Q: What does r2SCAN+U give for the MgO(100) surface (on: anion)?
A: The adsorption energy of H on an anion is 2.12 eV.

Q: What does DFT-r2SCAN give for the Sr₂BiSbO₆(011̄2) surface (space group R3̄) (on: anion)?
A: The adsorption energy of H on an anion is -0.71 eV.

Task: estimate the DFT-r2SCAN result for the Mn₂TiO₆(0001) surface (space group P3̄1m).
Answer: adsorption energy of H on an anion -1.00 eV

Task: estimate the DFT-r2SCAN result for the (0001) surface of hexagonal Gd2O3 (space group P-3m1) (on: anion).
Answer: adsorption energy of H on an anion 1.68 eV

Task: estimate the r2SCAN+U with 4 eV on Fe result for the spinel Fe₂GeO₄(001) surface (on: anion, u: Fe 4).
Answer: adsorption energy of H on an anion -1.66 eV

Q: What does DFT-r2SCAN give for the (10-12) surface of MnSb2O6 (space group P-31m) (on: anion)?
A: The adsorption energy of H on an anion is -1.27 eV.

Q: What does r2SCAN+U give for the CaCo₂O₄(103) surface (space group I4₁/a) (on: anion)?
A: The adsorption energy of H on an anion is -2.13 eV.

Task: estimate the r2SCAN+U result for the HfV₂O₇(100) surface (space group Pa3̄).
Answer: adsorption energy of H on an anion -0.35 eV

Q: What does r2SCAN+U with 0.7 eV on Mo give for the YMoO₃(121) surface (space group Pnma) (on: anion, u: Mo 0.7)?
A: The adsorption energy of H on an anion is -0.28 eV.

Q: What does r2SCAN+U give for the PbCeV₂O₈(112) surface (space group I4̄) (on: anion)?
A: The adsorption energy of H on an anion is -1.46 eV.

Task: estimate the r2SCAN+U result for the HoVO₃(121) surface (space group Pnma).
Answer: adsorption energy of H on an anion -0.20 eV

Task: estimate the r2SCAN+U result for the MnGeO₃ ilmenite(0001) surface.
Answer: adsorption energy of H on an anion 1.32 eV